| Crystal | Symmetry | Method | Maximum ρλ over the transport axes [×10⁻¹⁶ Ω m²] | Current spin polarization [%] |
|---|---|---|---|---|
| Li2AgMnCl6 | P1 | r²SCAN+U | 201 | 100 |